Calculated properties

We ran r2SCAN meta-GGA on an O atom (bonded to 1 In and 2 Ga; 2.56 Å from the defect) at an O vacancy (charge +2; the missing O was bonded to 4 In; nearest metals In at 2.3 Å, In at 2.4 Å, In at 2.5 Å, In at 2.6 Å and Ga at 3.5 Å) in amorphous oxide with a metal composition of In:Ga:Zn = 3:1:2 (remark: such values missed their lab check; a learned potential made the glass) and found that its C_Q(¹⁷O) is 5.92 MHz and its asymmetry parameter of the nuclear quadrupole interaction is 0.16.
When an O atom (bonded to 3 Ga at 1.83 to 1.95 Å) in amorphous oxide with a metal composition of In:Ga:Zn = 1:4:1 (defect-free, melt-quenched sample 4) is calculated with LAK on r2SCAN geometries (remark: such values missed their lab check; a learned potential made the glass), the C_Q(¹⁷O) is 4.48 MHz.
We ran r2SCAN meta-GGA on an O atom (bonded to 1 In and 2 Ga; 2.92 Å from the defect) at an O vacancy (charge 0; the missing O was bonded to 1 In and 2 Ga; nearest metals Ga at 1.5 Å, Ga at 1.7 Å, In at 2.3 Å, In at 3.5 Å and In at 3.6 Å) in a-In-Ga-O (cation ratio In:Ga = 1:1) (remark: such values missed their lab check; a learned potential made the glass) and found that its C_Q(¹⁷O) is 4.29 MHz and its asymmetry parameter of the nuclear quadrupole interaction is 0.09.
When an O atom (bonded to 2 In and 2 Zn; 3.36 Å from the defect) at interstitial H (charge +1; as a hydroxyl; nearest metals Zn at 2.5 Å, Zn at 2.5 Å, Zn at 2.7 Å, Zn at 2.7 Å and In at 2.8 Å) in a-In-Zn-O (cation ratio In:Zn = 1:2) is calculated with r2SCAN meta-GGA (remark: such values missed their lab check; a learned potential made the glass), the C_Q(¹⁷O) is 3.46 MHz and the asymmetry parameter of the nuclear quadrupole interaction is 0.40.
When an O atom (bonded to 2 Ga and 1 Zn; 3.10 Å from the defect) at an O vacancy (charge 0; the missing O was bonded to 3 Ga; nearest metals Ga at 1.5 Å, Ga at 1.6 Å, Ga at 2.8 Å, Ga at 3.1 Å and Ga at 3.7 Å) in a-Ga-Zn-O (cation ratio Ga:Zn = 5:1) is calculated with r2SCAN meta-GGA (remark: such values missed their lab check; a learned potential made the glass), the C_Q(¹⁷O) is 4.49 MHz and the asymmetry parameter of the nuclear quadrupole interaction is 0.41.
When an O atom (bonded to 4 In; 2.93 Å from the defect) at an O vacancy (charge 0; the missing O was bonded to 3 In and 1 Zn; nearest metals In at 2.0 Å, In at 2.1 Å, In at 2.5 Å, Zn at 2.8 Å and In at 3.0 Å) in a-In-Zn-O (cation ratio In:Zn = 2:1) is calculated with LAK on r2SCAN geometries (remark: such values missed their lab check; a learned potential made the glass; it may ionize in a larger cell), the C_Q(¹⁷O) is 1.56 MHz.
We ran r2SCAN with semicore states on an O atom (bonded to 4 In at 2.20 to 2.31 Å) in amorphous In2O3 (defect-free, quenched sample 6) (remark: such values missed their lab check; a learned potential made the glass) and found that its C_Q(¹⁷O) is 1.95 MHz.
When an O atom (bonded to 1 In and 2 Ga; 3.07 Å from the defect) at an O vacancy (charge 0; the missing O was bonded to 3 Ga; nearest metals Ga at 1.7 Å, Ga at 2.2 Å, Ga at 2.2 Å, Ga at 3.4 Å and Ga at 3.5 Å) in a-In-Ga-O (cation ratio In:Ga = 1:5) is calculated with HSE06 on r2SCAN geometries (remark: such values missed their lab check; a learned potential made the glass; includes a lasting rearrangement of the glass), the C_Q(¹⁷O) is 4.59 MHz.
We ran HSE06 on r2SCAN geometries on an O atom (neighbours Zn at 1.86 Å (which has 3 O), Zn at 1.93 Å (4 O), Zn at 1.94 Å (4 O); 3.38 Å from the defect) at an O vacancy with one H 3.9 Å away (charge -1; as H on metal; the missing O was bonded to 2 In and 1 Zn; the metals nearest to the vacant site are Ga at 1.1 Å, Zn at 1.8 Å, Zn at 2.0 Å, In at 3.3 Å and Zn at 3.4 Å) in amorphous In-Ga-Zn oxide (In:Ga:Zn = 3:1:1) (remark: such values missed their lab check; a learned potential made the glass; it may ionize in a larger cell; metals trap two of the electrons, and in HSE06 such forms are almost never as stable as charge +1) and found that its C_Q(¹⁷O) is 3.90 MHz and its asymmetry parameter of the nuclear quadrupole interaction is 0.31.
When an O atom (bonded to 2 Ga and 1 Zn; 3.07 Å from the defect) (the higher in coupling of 2 such) at an O vacancy (charge +2; the missing O was bonded to 2 Ga and 1 Zn; nearest metals Ga at 2.3 Å, Zn at 2.3 Å, Ga at 2.4 Å, Ga at 3.1 Å and Ga at 3.4 Å) in a-Ga-Zn-O (cation ratio Ga:Zn = 2:1) is calculated with r2SCAN meta-GGA (remark: such values missed their lab check; a learned potential made the glass), the C_Q(¹⁷O) is 5.46 MHz and the asymmetry parameter of the nuclear quadrupole interaction is 0.36.
We ran LAK on r2SCAN geometries on an O atom (bonded to 3 In and 1 Ga at 1.90 to 2.41 Å) in amorphous oxide with a metal composition of In:Ga:Zn = 2:3:1 (defect-free, melt-quenched sample 5) (remark: such values missed their lab check; a learned potential made the glass) and found that its C_Q(¹⁷O) is -2.76 MHz.
We ran LAK on r2SCAN geometries on an O atom (bonded to 2 Ga and 1 Zn; 3.83 Å from the defect) at an O vacancy holding two H (charge 0; as two H on metals; the missing O was bonded to 2 In and 2 Zn; nearest metals In at 2.0 Å, Zn at 2.0 Å, Zn at 2.2 Å, In at 2.7 Å and Ga at 3.3 Å) in a-InGaZnO4 (cooling rate 3 K/ps) (remark: such values missed their lab check; a learned potential made the glass) and found that its C_Q(¹⁷O) is 4.26 MHz.
When an O atom (bonded to 4 In; 3.99 Å from the defect) at an O vacancy holding one H (charge -1; as H on metal; the missing O was bonded to 3 In; nearest metals In at 1.9 Å, In at 2.0 Å, In at 3.4 Å, In at 3.5 Å and Zn at 3.5 Å) in a-In-Zn-O (cation ratio In:Zn = 5:1) is calculated with HSE06 on r2SCAN geometries (remark: such values missed their lab check; a learned potential made the glass; it may ionize in a larger cell; metals trap two of the electrons, and in HSE06 such forms are almost never as stable as charge +1), the C_Q(¹⁷O) is 0.83 MHz.
When an O atom (bonded to 2 Ga and 2 Zn; 2.99 Å from the defect) at interstitial H (charge +1; as a hydroxyl; nearest metals Zn at 2.2 Å, Zn at 2.5 Å, Ga at 2.7 Å, Zn at 2.7 Å and Ga at 2.8 Å) in amorphous Ga-Zn oxide (Ga:Zn = 1:1) is calculated with HSE06 on r2SCAN geometries (remark: such values missed their lab check; a learned potential made the glass; includes a lasting rearrangement of the glass; the sign means little, as η is near 1), the C_Q(¹⁷O) is -3.06 MHz.
When an O atom (bonded to 3 In and 1 Ga; 2.49 Å from the defect) at an O vacancy (charge +2; the missing O was bonded to 2 In and 1 Ga; nearest metals Ga at 2.0 Å, In at 2.2 Å, In at 2.6 Å, In at 3.0 Å and Ga at 3.4 Å) in amorphous In-Ga oxide (In:Ga = 2:1) is calculated with HSE06 on r2SCAN geometries (remark: such values missed their lab check; a learned potential made the glass), the C_Q(¹⁷O) is 2.85 MHz.
We ran LAK on r2SCAN geometries on an O atom (bonded to 4 In at 2.19 to 2.34 Å) in a-In-Ga-O (cation ratio In:Ga = 3:1) (defect-free, melt-quenched sample 5) (remark: such values missed their lab check; a learned potential made the glass) and found that its C_Q(¹⁷O) is 3.38 MHz.
We ran HSE06 on r2SCAN geometries on an O atom (bonded to 4 Zn; 3.55 Å from the defect) at an O vacancy (charge 0; the missing O was bonded to 1 Ga and 3 Zn; nearest metals Zn at 1.6 Å, Ga at 1.6 Å, Zn at 2.4 Å, Zn at 2.4 Å and Ga at 3.2 Å) in a-Ga-Zn-O (cation ratio Ga:Zn = 1:5) (remark: such values missed their lab check; a learned potential made the glass) and found that its C_Q(¹⁷O) is 2.06 MHz.
When an O atom (bonded to 3 In; 3.44 Å from the defect) at an O vacancy with one H 2.3 Å away (charge -1; as H on metal; the missing O was bonded to 1 In, 1 Ga and 1 Zn; the metals nearest to the vacant site are Ga at 1.6 Å, In at 1.8 Å, Zn at 2.6 Å, Zn at 2.9 Å and Ga at 3.4 Å) in amorphous oxide with a metal composition of In:Ga:Zn = 2:1:1 is calculated with HSE06 on r2SCAN geometries (remark: such values missed their lab check; a learned potential made the glass; metals trap two of the electrons, and in HSE06 such forms are almost never as stable as charge +1), the C_Q(¹⁷O) is 4.13 MHz.
When an O atom (bonded to 2 In and 1 Ga; 2.85 Å from the defect) at an O vacancy holding one H (charge +1; as H on metal; the missing O was bonded to 1 In, 1 Ga and 2 Zn; nearest metals Ga at 1.9 Å, Zn at 2.3 Å, In at 2.5 Å, Zn at 2.6 Å and Ga at 3.2 Å) in amorphous oxide with a metal composition of In:Ga:Zn = 3:2:1 is calculated with r2SCAN meta-GGA (remark: such values missed their lab check; a learned potential made the glass; includes a lasting rearrangement of the glass), the C_Q(¹⁷O) is 5.29 MHz and the asymmetry parameter of the nuclear quadrupole interaction is 0.56.
When an O atom (of a hydroxyl; neighbours Zn at 2.00 Å (which has 4 O), Zn at 2.03 Å (4 O), Zn at 2.11 Å (4 O); H at 0.986 Å; 0.99 Å from the defect) at interstitial H (charge -1; as a hydroxyl; nearest metals Zn at 2.4 Å, Zn at 2.5 Å, Zn at 2.5 Å, Ga at 2.5 Å and Zn at 2.9 Å) in amorphous oxide with a metal composition of In:Ga:Zn = 1:1:2 is calculated with LAK on r2SCAN geometries (remark: such values missed their lab check; a learned potential made the glass; it may ionize in a larger cell; metals trap two of the electrons, and in HSE06 such forms are almost never as stable as charge +1), the C_Q(¹⁷O) is -4.54 MHz and the asymmetry parameter of the nuclear quadrupole interaction is 0.27.
When an O atom (bonded to 3 Ga; 3.91 Å from the defect) at interstitial H (charge -1; as a hydroxyl; nearest metals Ga at 2.4 Å, Ga at 2.5 Å, Ga at 2.8 Å, Ga at 3.0 Å and Ga at 3.0 Å) in a-Ga2O3 is calculated with LAK on r2SCAN geometries (remark: such values missed their lab check; a learned potential made the glass; metals trap two of the electrons; includes a lasting rearrangement of the glass), the C_Q(¹⁷O) is 5.71 MHz.
We ran LAK on r2SCAN geometries on an O atom (bonded to 2 In, 1 Ga and 1 Zn; 2.87 Å from the defect) at interstitial H (charge +1; as a hydroxyl; nearest metals Ga at 2.3 Å, Ga at 2.6 Å, In at 2.7 Å, Ga at 2.8 Å and In at 3.0 Å) in amorphous In-Ga-Zn oxide (In:Ga:Zn = 1:2:1) (remark: such values missed their lab check; a learned potential made the glass) and found that its C_Q(¹⁷O) is -3.37 MHz.
We ran HSE06 on r2SCAN geometries on an O atom (bonded to 4 Zn; 3.78 Å from the defect) at an O vacancy (charge +2; the missing O was bonded to 3 In and 1 Zn; nearest metals In at 2.3 Å, In at 2.4 Å, In at 2.7 Å, Zn at 2.8 Å and Zn at 3.2 Å) in a-In-Zn-O (cation ratio In:Zn = 1:5) (remark: such values missed their lab check; a learned potential made the glass) and found that its C_Q(¹⁷O) is 1.34 MHz.
When an O atom (bonded to 3 In; 3.89 Å from the defect) at an O vacancy with one H 3.2 Å away (charge -1; as H on metal; the missing O was bonded to 1 In, 1 Ga and 2 Zn; the metals nearest to the vacant site are Ga at 1.5 Å, In at 1.9 Å, Zn at 2.2 Å, In at 3.0 Å and In at 3.6 Å) in amorphous oxide with a metal composition of In:Ga:Zn = 2:1:2 is calculated with r2SCAN meta-GGA (remark: such values missed their lab check; a learned potential made the glass; metals trap two of the electrons, and in HSE06 such forms are almost never as stable as charge +1), the C_Q(¹⁷O) is 4.81 MHz and the asymmetry parameter of the nuclear quadrupole interaction is 0.79.
When an O atom (bonded to 1 In and 3 Zn; 2.95 Å from the defect) at interstitial H (charge -1; as a hydroxyl; nearest metals Zn at 2.3 Å, Zn at 2.4 Å, Zn at 2.4 Å, In at 2.7 Å and Zn at 2.8 Å) in a-In-Zn-O (cation ratio In:Zn = 1:3) is calculated with r2SCAN meta-GGA (remark: such values missed their lab check; a learned potential made the glass; it may ionize in a larger cell; metals trap two of the electrons, and in HSE06 such forms are almost never as stable as charge +1; includes a lasting rearrangement of the glass; the sign means little, as η is near 1), the C_Q(¹⁷O) is 2.67 MHz and the asymmetry parameter of the nuclear quadrupole interaction is 0.98.
When an O atom (bonded to 4 Zn at 1.92 to 2.07 Å) in a-Ga-Zn-O (cation ratio Ga:Zn = 1:2) (defect-free, melt-quenched sample 6) is calculated with LAK on r2SCAN geometries (remark: such values missed their lab check; a learned potential made the glass; the sign means little, as η is near 1), the C_Q(¹⁷O) is -1.46 MHz.